[r2SCAN molecular dynamics] Si(100)-(2×1), with one F on each dimer atom, one impact of a neutral 50 eV Ar atom, incident along the normal, on a line that passes 1.28 Å from F 1.5 Å above the top and 1.26 Å from Si at the top, slab at 0 K, depths below the host's highest atom, negative above it (remark: one trajectory, not a mean): projectile kinetic energy at 27.9 fs = 30.78 eV, projectile kinetic energy at 33.6 fs = 20.14 eV, projectile kinetic energy at 34.9 fs = 17.05 eV, projectile kinetic energy at 70.4 fs = 2.52 eV, projectile kinetic energy at 159 fs = 1.89 eV, projectile kinetic energy at 258 fs = 2.89 eV